Calculated properties

1. an isolated pair of neutral Xe and W atoms, lowest electronic state found, relative to the separate atoms: scalar-relativistic r²SCAN (remark: not checked against measurements; lacks spin-orbit coupling, which matters here) E_int at R = 1.2 Å 141.2 eV, E_int at R = 1.3 Å 96.46 eV, E_int at R = 1.4 Å 65.91 eV, E_int at R = 1.5 Å 44.84 eV, E_int at R = 1.6 Å 30.44 eV, E_int at R = 1.8 Å 14.10 eV
2. gas-phase ion-pair formation e⁻ + Ge(NMe2)4 → Ge(NMe2)3⁺ + NMe2⁻ + e⁻: ωB97M-V//ωB97X-D3(BJ) (remark: not checked against measurements) thermodynamic threshold energy at 0 K 8.27 eV
3. amorphous HfO2 with 6.7×10¹⁴ OH/cm², reaction Ti(NMe2)4 → Ti(NMe2)3* + NMe2* (Ti(NMe2)4 = tetrakis(dimethylamido)titanium), 1.19 nm² cell, gas at 10 Pa: transition-state theory on ωB97M-V//r²SCAN+rVV10 (remark: r2SCAN+rVV10 missed its lab check on sticking probabilities; a lower path may exist; includes a rearrangement of the surface; one patch of a glass that a learned potential made; the product can fall back, so it assumes a further step that takes 1 s; with estimated vibrations) lg(r_net / s⁻¹) per site, competing pathways excluded, T = 150 °C -10.6, lg(r_net / s⁻¹) per site, competing pathways excluded, T = 250 °C -11.5, lg(r_net / s⁻¹) per site, competing pathways excluded, T = 350 °C -12.7, lg(r_net / s⁻¹) per site, competing pathways excluded, T = 450 °C -13.6
4. clean Ru(0001), tricarbonyl(2,3-dimethylbutadiene)ruthenium adsorbed on a full inhibitor layer of pyridine (bound by pyridine → pyridine*; 2.5 per nm²), 1.57 nm² cell: transition-state theory on optB88-vdW//r²SCAN+rVV10 (remark: not checked against measurements; it binds more strongly between the inhibitors; with estimated vibrations) Arrhenius desorption activation energy of the intact molecule at 250 °C 0.72 eV, lg(k_des/s⁻¹), molecular desorption, T = 150 °C 9.8, lg(k_des/s⁻¹), molecular desorption, T = 250 °C 11.5, lg(k_des/s⁻¹), molecular desorption, T = 350 °C 12.6
5. cyclo[C(CHCH3)CHCHCHCHCH] adsorbed on Mo(321): RPBE//rev-vdW-DF2 (remark: the same calculation in rev-vdW-DF2 missed its lab check) E_f (vs. CH4(g), H2(g)) 7.53 eV
6. nickel disilicide (Fm-3m), unsupported Ø 1.34 nm nanowire with [110] axial orientation, made, 41 atoms per repeat, as Ni14Si27, 300 K, current along the wire, by projection on atomic spheres: r2SCAN proportion of the total ballistic conductance G_bal on atoms with reduced coordination 77.0 %
7. a single Mo adatom on Cu(111) with Ta in a quarter of its top layer: PBEsol (remark: the same calculation in r2SCAN+rVV10 missed its lab check on metal adatoms; the adatom is metastable, as it's lower once it enters or rearranges the surface; the adatom is partly embedded, or the surface buckles under it; functionals disagree on its spin; the added element's arrangement is assumed) energy of adsorption from the free atom (negative for stable adsorption) -4.407 eV
8. the gas-phase dissociative ionization e⁻ + GeH2 → GeH⁺ + H + 2 e⁻: B2GP-PLYP-D3(BJ)//ωB97X-D3(BJ) (remark: not checked against measurements) thermodynamic threshold energy at 0 K 10.57 eV
9. clean Rh(111), surface Rh atom (bonded to 9 Rh, and to Si of the adsorbate; 0.1 Å above the adsorbate-free surface's top heavy atom) beside reacted SiMe2Cl2 (split into C2H6ClSi (on Rh) and Cl (on Rh)), coverage 1.01 per nm²: r²SCAN+rVV10 (remark: other products may be lower) length of the shortest rhodium–rhodium bond 2.67 Å, longest Rh–Rh bond length 2.72 Å, length of the Rh-Si bond to the adsorbed species 2.28 Å
10. InGaZnO4 (amorphous), O atom (bonded to 1 In, 2 Ga and 1 Zn; 3.12 Å from the defect) at an O vacancy holding one H (charge +1; as H on metal; the missing O was bonded to 1 In and 3 Ga; nearest metals Ga at 2.0 Å, Ga at 2.3 Å, Ga at 2.4 Å, In at 2.5 Å and Ga at 3.7 Å): LAK on r²SCAN geometries (remark: such values missed their lab check; a learned potential made the glass) C_Q(¹⁷O) 2.29 MHz
11. Fd-3m Ge_(1−x)Te_x with x = 1.85% (8.1×10²⁰ substitutional Te atoms per cm³), periodic array of neutral dopants, at the undoped r2SCAN lattice, no spin-orbit coupling, conduction band edge taken at L: HSE06 on r²SCAN geometries (remark: not checked against measurements) Fermi level position above the conduction band edge of the undoped host in the rigid-band approximation (RBA) at the same electron count 0.552 eV, density of states at EF with the host bands unperturbed and EF shifted to give the same electron concentration 8.3e+21 per eV per cm³
12. amorphous GaZnO_x (Ga/Zn = 1/5), Zn atom (bonded to 4 O; 3.91 Å from the defect) at interstitial H (charge -1; as H on metal; nearest metals Ga at 1.6 Å, Zn at 2.0 Å, Zn at 2.8 Å, Zn at 2.9 Å and Zn at 3.1 Å): LAK on r²SCAN geometries (remark: such values missed their lab check; a learned potential made the glass; usually not the lowest form at this charge; includes a lasting rearrangement of the glass) ⁶⁷Zn quadrupole coupling constant (C_Q) 24.5 MHz